Simulation summary

Within r2SCAN+rVV10, initially clean Ag(111) after adsorption of 6.9 I atoms per nm² (simulation cell with a 0.86 nm² cross-section parallel to the surface) (remark: a rebuilt layer, which a real surface needn't reach; from a provisional projection) is found to have a ⟨ICOHP⟩ of intact Ag–Ag back bonds, before modification, surface Ag sites taking up 2 added I of -0.62 eV and a ⟨ICOHP⟩ of intact Ag–Ag backbonds, after modification, surface Ag with 2 added I of -0.60 eV.
A C atom (bonded to 4 Si at 1.83 to 1.91 Å; 2.7 Å from the defect's centre; 1.4 Å into the 4H-SiC from the interface at the Si face (0001) of 4H-SiC) at a C dangling bond (backed by three Si, a C adatom on the hollow site) (charge -1; 0.4 Å into the amorphous SiO2 from the interface at the Si face (0001) of 4H-SiC) in a stack of model 4 of a 4H-SiC slab with SiO₂-covered polar surfaces was studied in r2SCAN ΔSCF on HSE06 geometries (remark: atoms' shifts narrowly missed their lab check; one small model of the interface), where its C 1s binding energy minus its average over interior sites of the 4H-SiC without the defect equals -1.00 eV.